Calculated properties

- B1 In1 Mn1 O4 (Pnma): r²SCAN+U heat of formation -2.27 eV per atom
- Cd1 Cu2 Ge3 S8 (R-3m): r2SCAN heat of formation -0.36 eV per atom
- Bi2 Zr1 (Pnma): r2SCAN heat of formation -0.32 eV per atom
- Ag1 Na1 Rb1 Sb1 Se4 (I-4): r²SCAN+rVV10 heat of formation -0.69 eV per atom
- O49 Ta2 Ti22 (Pmm2): r²SCANh heat of formation -3.30 eV per atom
- Ta3Au2 (I4/mmm): optB86b-vdW heat of formation -0.17 eV per atom
- Ba4 O12 Ti1 Zr3 (I4mm): r2SCAN heat of formation -3.54 eV per atom
- (C16H17ONSe)(C16H17O2N) (P1): r²SCAN+D4 heat of formation -0.09 eV per atom